Compound & Space group & System & Method & Remark & Specific surface energy [J/m²] \\
\hline
orthorhombic I & Cmce & (021) surface & r2SCAN+rVV10 & perhaps lowered by a distortion & 0.18 \\